mBEEF predicts that the (100) ZrPS surface (space group P4/nmm) (7.1 Å thick) has a calculated lowest direct bandgap of 0.495 eV.